DFT results

compound  space group  case  theory  remark  electron affinity χ [eV]
SnGeBi4Te8  Cm  freestanding sheet, 1L  DFT-LDA  doubtful  5.17